revPBE gives InAgNi (P3m1) (in the unit cell of NiCuIn) a density of states within about 0.4 eV of the Fermi level of 0.512 states/eV per atom. PBEsol predicts that GaAlNAs (Pm) has a density of states within about 0.4 eV of the Fermi level of 0.123 states/eV per atom and an energy relative to the Cm order with 67% unlike pairs of -28.26 meV/atom. PBEsol gives V2Nb3TaN6 (P3m1) ((0001) plane strained biaxially by +0.75%) a density of states within about 0.4 eV of the Fermi level of 0.183 states/eV per atom. r²SCAN predicts that Hf3Si3P8 (Imm2) has a density of states within about 0.4 eV of the Fermi level of 0.276 states/eV per atom. PBEsol gives Al2V3N (P4132) (+3% biaxial strain parallel to (001), zero out-of-plane strain) a density of states within about 0.4 eV of the Fermi level of 0.660 states/eV per atom, an energy relative to the unstrained cell of 29.77 meV/atom and a mean in-plane stress, positive in tension of 12.70 GPa. PBEsol gives PdPt2Co3O6 (C2/m) (+1.2% biaxial strain in the (001) plane) a density of states within about 0.4 eV of the Fermi level of 0.273 states/eV per atom, an energy relative to the unstrained cell of 3.529 meV/atom and a mean in-plane stress, positive in tension of 4.919 GPa. r²SCAN gives GaAlCo2Ag2O6 (Pmm2) ((001) plane strained biaxially by +2.4%) (remark: not the ground state) a density of states within about 0.4 eV of the Fermi level of 0.197 states/eV per atom, a spin polarisation near the Fermi level of -85.43 % and a largest spin moment on one atom of 2.484 μB. PBE predicts that Ni3CoSi4 (Pmc21) ((001) plane strained biaxially by +1.6%) has a density of states within about 0.4 eV of the Fermi level of 0.315 states/eV per atom, an energy relative to the unstrained cell of 3.873 meV/atom and a mean in-plane stress, positive in tension of 3.218 GPa. PBEsol predicts that W3Ti5C4 (R3m) has a density of states within about 0.4 eV of the Fermi level of 0.673 states/eV per atom. vdW-DF-cx gives TaHfC2 (Pm) ([001]–[010] shear strain: +4.5%) a density of states within about 0.4 eV of the Fermi level of 0.253 states/eV per atom. PW91 gives W3NbSe6Te2 (Pm) (remark: doubtful) a density of states within about 0.4 eV of the Fermi level of 0.279 states/eV per atom. PBE+D3(BJ) predicts that TaMo3S6Se2 (Pm) (-1% biaxial strain in the (001) plane) (remark: doubtful) has a density of states within about 0.4 eV of the Fermi level of 0.265 states/eV per atom. PBEsol predicts that Ga4Cu (Im-3m) has a density of states within about 0.4 eV of the Fermi level of 0.391 states/eV per atom and a highest zone-centre vibration of the computed cell of 274.3 cm⁻¹. PBEsol gives SnPbPt10Si2 (Pmmm) ([100]–[010] shear strain: +3.6%) a density of states within about 0.4 eV of the Fermi level of 0.223 states/eV per atom, an energy relative to the unstrained cell of 3.929 meV/atom and a shear stress of 2.202 GPa. PBE predicts that Al8Ni7Co (Pmmm) has a density of states within about 0.4 eV of the Fermi level of 0.467 states/eV per atom, a spin polarisation near the Fermi level of -2.54 % and a largest spin moment on one atom of 0.511 μB. LDA predicts that V2Mo2S7Te (P3m1) has a density of states within about 0.4 eV of the Fermi level of 0.447 states/eV per atom and a largest spin moment on one atom of 0.000 μB.